Simulation summary

r2SCAN meta-GGA predicts that LuNiSi2 (space group Cmcm) has an E_form of -0.80 eV/atom. r2SCAN meta-GGA predicts that the (10-11) surface plane of ScSbO3 (space group R3m) (remark: may be polar) has a surface formation energy of 1.42 J/m^2. r2SCAN meta-GGA gives CaCuP (space group P63/mmc) a root-mean-square Fermi speed ⟨v_F²⟩^(1/2) of 2.40 10⁵ m/s, an a-axis plasma frequency of 0.59 eV, a plasma frequency for light polarized along b of 0.59 eV and a c-axis plasma frequency of 0.32 eV. r2SCAN meta-GGA gives Co2CuGe2 (space group Pmma) a ρ_calc of 8.63 g/cc, a decomposition energy (negative if stable) of 24 meV per atom, an atomisation energy per atom of 4.27 eV/atom and a total density of states (TDOS) at E_F of 0.41 per eV per atom. r2SCAN meta-GGA gives TaW5 (space group Cmmm) a hyperbolic bandwidth of 0.00 eV, a metric chroma (C*) of 3, a color coordinate L* of 79, a red–green coordinate a* of 2, a colour coordinate b* of 2 and a minimum plasma frequency over polarization directions of 6.35 eV. r2SCAN meta-GGA gives the (10-1) surface of CsBaNbS4 (space group P21/m) a surface formation energy of 0.20 J/m^2. r2SCAN meta-GGA gives YPd7Cu5 (space group Imm2) an average volume per atom of 14.6 Å³ per atom. HSE06 hybrid DFT gives Au2InGaO4 (space group P-3m1) a magnetic moment per atom of 0.00 μB/atom.